Crystal & System & Theory & Remark & Isotropic ¹³C hyperfine coupling constant [MHz] & ¹³C anisotropic hyperfine parameter b (A∥ = a + 2b) [MHz] \\
\hline
4H-SiC & $\mathrm{Y_{Si}}$, 4H polytype, charge 0, spin 1/2, on the quasi-cubic site of Si, about Cs symmetry, nucleus: C with 4 Si at 1.91 to 1.95 Å and 1 Y at 2.91 Å, 3.2 Å from the atom with the most spin & r2SCAN on HSE06 geometries & in a test radical the isotropic part was over 25% off the all-electron value & 3.34 & 3.24 \\